Simulation summary

V2NbSi6 [C222] was studied in PBEsol, where its minimum optical phonon frequency ω_min at the Γ point (imaginary modes negative) equals 150.1 cm⁻¹. InCd3 [Pm-3m] was studied in LDA, where its calculated bandgap energy equals 0.00 eV. HgCa2Ge [Fm-3m] was studied in r²SCAN, where its minimum optical phonon frequency ω_min at the Γ point (imaginary modes negative) equals 67.46 cm⁻¹. Pb2FeWO6 [Fm-3m] (on the lattice of Ba2FeWO6) was studied in LAK, where its density of states N(E) averaged over approximately E_F ± 0.2 eV equals 0.226 states/eV per atom, its spin polarisation of the electronic states near the Fermi level equals -100 % and its largest atomic spin magnetic moment equals 3.915 μB. ScLuN2 [C2/m] was studied in HSE06, where its formation enthalpy equals -1.96 eV atom⁻¹. Sr2Mg2ZnAg3Si4 [Cm] was studied in HISS, where its density of states N(E) averaged over approximately E_F ± 0.4 eV equals 0.314 states/eV per atom. NbS2 [R-3m] was studied in optB88-vdW, where its density of states N(E) averaged over approximately E_F ± 0.2 eV equals 0.644 states/eV per atom and its mean magnitude of the group velocity on the Fermi surface equals 4.112 10⁵ m/s. Within HSE06, SnHgCuAuS4 [I-4] is found to have an atomic volume of 22.8 Å³ per atom. Within TPSSh, NaCrTiS4 [Cm] (at 2.5 GPa) is found to have a magnetic moment of 0.43 μ_B/atom. Within PBEsol, MgAg2GeO4 [I-4] (remark: without LO-TO splitting) is found to have a maximum zone-center phonon frequency (no LO-TO splitting) of 737 cm⁻¹. Within GW (G0W0 from r2SCAN), Cu2ScYTe4 [P2/m] is found to have a calculated minimum direct band gap of 1.341 eV. Zn6AuPd2 [P-62m] was studied in HSEsol+SOC, where its density of states N(E) averaged over approximately E_F ± 0.2 eV equals 0.247 states/eV per atom. Within rev-vdW-DF2, AlBN2 [Pm] (at 2.5 gigapascals) (remark: without LO-TO splitting) is found to have a maximum zone-center phonon frequency (no LO-TO splitting) of 1374 cm⁻¹. Cu2PtIr [P4mm] (lattice fixed to that of IrNiCu2) was studied in WC, where its density of states N(E) averaged over approximately E_F ± 0.2 eV equals 0.845 states/eV per atom and its mean magnitude of the group velocity on the Fermi surface equals 3.742 10⁵ m/s. ordered BeZn0.5Cd0.5Te2 [Pm] was studied in vdW-DF-cx (remark: doubtful), where its orientationally averaged effective hole mass (harmonic average) equals 0.308 m_0. Within PBEsol, stannite HgCu2SiTe4 is found to have a minimum optical phonon frequency ω_min at the Γ point (imaginary modes negative) of 35.84 cm⁻¹ and a κ_L along the c axis at 300 K of 2.836 W/(m K).